Computed values

When orthorhombic Ca$_2$SbI (space group Pnma) is calculated with DFT (r2SCAN), the magnetic moment per atom is 0.00 Bohr magnetons per atom. When tetragonal Mn$_5$Co$_3$Sb$_4$ (space group P$\bar{4}$2m) is calculated with DFT (r2SCAN), the magnetic moment per atom is 0.00 Bohr magnetons per atom. When BiCdO2Br (space group Amm2) is calculated with r2SCAN+rVV10, the magnetic moment per atom is 0.00 Bohr magnetons per atom. We ran DFT (r2SCAN) on Ti2Cu5In (space group P4/mmm) and found that its magnetic moment per atom is 0.24 Bohr magnetons per atom. When orthorhombic rubidium perchlorate (RbClO$_4$) (space group Cmcm) is calculated with DFT (PBE), the magnetic moment per atom is 0.00 Bohr magnetons per atom. When NbCoGe (space group F-43m) is calculated with PBE0, the magnetic moment per atom is 0.00 Bohr magnetons per atom. We ran r2SCAN+U on monoclinic NiFeVO$_4$ (space group Cm) and found that its magnetic moment per atom is 0.43 Bohr magnetons per atom. Experiment gives NiFeVO4 (spinel, Fd-3m) a saturation moment per atom of 0.1 μB. When tetragonal Ra$_3$In$_2$O$_5$Cl$_2$ (space group I4/mmm) is calculated with DFT (r2SCAN), the magnetic moment per atom is 0.00 Bohr magnetons per atom. We ran DFT (r2SCAN) on cubic Sc$_2$OsPt (space group Fm$\bar{3}$m) and found that its magnetic moment per atom is 0.00 Bohr magnetons per atom. We ran DFT (PBE) on orthorhombic TaOs$_2$B (space group Cmcm) and found that its magnetic moment per atom is 0.00 Bohr magnetons per atom. When orthorhombic diiron boride (Fe$_2$B) (space group Pnnm) is calculated with DFT (PBE), the magnetic moment per atom is 1.25 Bohr magnetons per atom. Experiment gives Fe2B (CuAl2 type, I4/mcm) a saturation moment per atom of 1.27 μB. We ran DFT (r2SCAN) on GeSi2O6 (space group Fdd2) and found that its magnetic moment per atom is 0.00 Bohr magnetons per atom. We ran hybrid DFT (HSE06) on tetragonal bismuth dioxide (BiO$_2$) (space group P4$_2$/mnm) and found that its magnetic moment per atom is 0.00 Bohr magnetons per atom. When orthorhombic thallium lead iodide (TlPbI$_3$) (space group Cmcm) is calculated with DFT (r2SCAN), the magnetic moment per atom is 0.00 Bohr magnetons per atom. We ran DFT (r2SCAN) on kagome CoSn (remark: the magnetic order is undecided) and found that its magnetic moment per atom is 0.00 Bohr magnetons per atom. When tetragonal FeCoP (space group P4/nmm) is calculated with DFT (r2SCAN), the magnetic moment per atom is 0.00 Bohr magnetons per atom.